First-principles data

Q: What does the study of doping limits (r2SCAN, against HSE06's band edges) give for cadmium silicon diphosphide (CdSiP2) (I-42d, No. 122)?
A: The depth of the n-type pinning level below the bottom of the conduction band is -0.09 eV, the EF − EV at the p-type doping limit is -0.07 eV and the doping limit (lesser of n-type and p-type) is -0.09 eV.

Q: What does the study of doping limits (r2SCAN+rVV10, against HSE06's band edges) give for ScInS3 (Cmc2_1, No. 36)?
A: The depth of the n-type pinning level below the bottom of the conduction band is 0.20 eV and the EF − EV at the p-type doping limit is 0.48 eV.